Within r2SCAN with HSE06 band edges, Li_{Ca} in SnCa2O4 in Imma, orthorhombic (site 4e at 0 0.25 0.61) (remark: further charges may be stable) is found to have a zero phonon line (electron capture at charge 0) of 2.63 eV, a relaxation energy (electron capture at charge 0) of 1.13 eV, a mean phonon energy (electron capture at charge 0) of 52 meV, a lower bound on the Huang Rhys factor (electron capture at charge 0) of 21.5, a classical barrier to nonradiative capture (electron capture at charge 0) of 0.50 eV and an emission peak if radiative (electron capture at charge 0) of 1.50 eV.
Within DFT (r2SCAN), a RuMgO4(110) slab in P2/c, monoclinic (top layer 2 O (out of 3 O), then O (out of 3 O) and O) is found to have a moment within spheres of topmost atoms (Ru) of 0.32 μB.
an antiperovskite CuMn3N(110) slab (top layer a half layer of Mn, then MnCuN) was studied in DFT (r2SCAN), where its surface energy equals 1.79 J/m2.
The Vac_{In}-W_{In} complex in bixbyite In2O3 was studied in hybrid DFT (HSE06) (remark: shallow levels aren't counted), where its lowest stable charge equals 0 e.
Within DFT (r2SCAN), the (1-10) surface of Gd3CuO6 in P-1 (ending in O over O and O) is found to have an outer atoms move out from slab middle (O) of -0.10 Å.
Within DD-RSH-CAM, Vac_{Se} in ordered MgTe0.5Se0.5 in Cm, monoclinic (site 2a at 0.93 0 0.29) is found to have a transition level above valence band (+2/0) of 2.04 eV, a transition level below conduction band (+2/0) of 1.71 eV, a transition level above valence band (0/-1) of 3.24 eV and a transition level below conduction band (0/-1) of 0.50 eV.
The (010) surface of LiZnPO4·H2O in Pna21 (ending in LiO2H over Zn) was studied in DFT (r2SCAN), where its surface energy equals 0.50 J/m2.
Interstitial O in CaY2O4 in Cmcm (in the growth that favours it most) was studied in r2SCAN with HSE06 band edges, where its formation energy with Fermi level in mid gap equals 2.00 eV.